{"formula": "cadmium mercury sulfide Cd5HgS6", "sg": "P3m1, No. 156", "xc": "GGA-PBEsol", "volume per atom [Å^3/atom]": 24.8}
{"formula": "hafnium tin sulfide HfSnS4", "case": "free-standing 2D crystal", "xc": "RPBE", "CBM depth below vacuum [eV]": 6.44}
{"formula": "intermetallic Mo2Co", "sg": "Fm-3m, No. 225", "case": "at 5 GPa", "xc": "MACE-MPA-0 (machine-learned potential)", "volume per atom [Å^3/atom]": 15.1}
{"formula": "intermetallic MnGa4", "sg": "Im-3m, No. 229", "case": "+1.5% uniaxial strain along [111]", "xc": "GGA-PBE", "volume per atom [Å^3/atom]": 17.9}
{"formula": "NbFeSb", "sg": "F-43m", "xc": "PET-OMat-S (machine-learned potential)", "ΔH_f [eV/atom]": -0.33}
{"formula": "ordered Sn0.25Ge0.5Si0.25O2", "sg": "Pmmm, No. 47", "case": "+2% uniaxial strain along [010], other dimensions held", "xc": "GGA-PBE", "calculated minimum direct energy gap [eV]": 0.980}
{"formula": "ordered Ge0.875Si0.125", "sg": "Cm, No. 8", "xc": "GGA-PBEsol", "ΔH_f [eV/atom]": 0.00}
{"formula": "Co3OSeSn2", "sg": "R3m, No. 160", "xc": "GGA-PBEsol", "density [g/cc]": 8.279, "mean nearest-neighbour (NN) spacing [Å]": 2.154, "a [Å]": 5.289, "unit-cell parameter c [Å]": 12.65, "mean distance between the oxygen site and the 3 closest atoms [Å]": 1.891}
{"formula": "ScSbSe2Te", "case": "sheet", "xc": "HSEsol", "remark": "doubtful", "CBM depth below vacuum [eV]": 4.03}
{"formula": "Gd3Ni6Al2", "sg": "Im-3m", "xc": "PBE+U", "ΔH_f [eV/atom]": -0.51}
{"formula": "cesium lead tin bromide Cs2PbSnBr6", "sg": "P4/mmm, No. 123", "case": "+2.4% uniaxial strain along [100]", "xc": "GGA-PBE", "unit-cell parameter c [Å]": 11.87, "density [g/cc]": 4.135, "mean nearest-neighbour (NN) spacing [Å]": 3.213, "min. Sn–1NN distance [Å]": 2.928, "longest center-to-vertex distance in the Sn coordination polyhedron [Å]": 3.051, "average transverse strain [%]": -0.321}
{"formula": "rock-salt cadmium(II) telluride", "case": "-1.5% biaxial strain in the (001) plane", "xc": "r²SCAN", "electronic density of states near the Fermi level (within about 0.2 eV) [states/eV per atom]": 0.331, "average Fermi velocity [10⁵ m/s]": 5.201, "energy difference ΔE with respect to the unstrained lattice [meV atom⁻¹]": 4.447, "mean biaxial stress (tension positive) [GPa]": -1.612}
{"formula": "GeSi2", "sg": "Cm, No. 8", "xc": "GFN1-xTB (tight binding)", "volume per atom [Å^3/atom]": 22.8}
{"formula": "tin hafnium oxide SnHfO4", "sg": "P-421m, No. 113", "case": "+3% uniaxial strain along [110]", "xc": "r²SCAN", "volume per atom [Å^3/atom]": 12.6}
{"formula": "ordered Na0.5Li0.5CuTe", "sg": "P-3m1, No. 164", "xc": "WC", "calculated minimum direct energy gap [eV]": 0.987}
{"formula": "beta-gallium monosulfide", "xc": "r²SCAN+rVV10", "calculated band gap [eV]": 1.80, "experimental value": "band gap = 2.5 eV"}
{"formula": "intermetallic PdPtSn8", "sg": "C222, No. 21", "case": "-1.5% uniaxial strain along [100]", "xc": "r²SCAN", "longest center-to-vertex distance in the Pd coordination polyhedron [Å]": 2.821, "average transverse strain [%]": 0.514}
{"formula": "cadmium tin arsenide CdSn2As2", "sg": "R-3m, No. 166", "xc": "DFT-LDA", "lowest zone-center optical phonon frequency (negative if imaginary) [cm-1]": 70.00}
{"formula": "MoRe2S5Se", "case": "free-standing 2D crystal", "xc": "WC", "remark": "doubtful", "CBM depth below vacuum [eV]": 4.45}
{"formula": "face-centered cubic gold", "xc": "DFT-LDA", "electronic density of states near the Fermi level (within about 0.2 eV) [states/eV per atom]": 0.279, "average Fermi velocity [10⁵ m/s]": 13.49, "isotropic shear modulus μ (Hill approximation) [GPa]": 25.47, "E_VRH [GPa]": 73.23, "elastic constant C11 [GPa]": 213.5, "elastic constant C12 [GPa]": 185.3, "experimental value": "shear modulus = 28.5 GPa (polycrystal, hard drawn), Young's modulus = 74.5 GPa (polycrystal, cast), C11 = 191 GPa (cubic, single crystal, 298 K, adiabatic), C12 = 163.1 GPa (single crystal, 300 K, adiabatic)"}
{"formula": "pyrochlore Cd2O7Re2", "xc": "GGA-PBEsol", "electronic density of states near the Fermi level (within about 0.4 eV) [states/eV per atom]": 0.582, "spin polarization P close to the Fermi level [%]": -4.73, "largest local magnetic moment (spin contribution) [Bohr magnetons]": 0.189}
{"formula": "zinc manganese telluride ZnMnTe2", "sg": "R3m, No. 160", "xc": "GGA-PBEsol", "remark": "not the ground state", "largest local magnetic moment (spin contribution) [Bohr magnetons]": 4.304}
{"formula": "GeTe", "sg": "Pnma", "xc": "rVV10", "ΔH_f [eV/atom]": -0.11, "experimental value": "GeTe (R3m): formation enthalpy = -7.8 kcal/mol (298 K)"}
{"formula": "HgMnSSe", "sg": "P3m1, No. 156", "case": "at 0.5 GPa", "xc": "GGA-PBEsol", "volumetric change [%]": -0.845}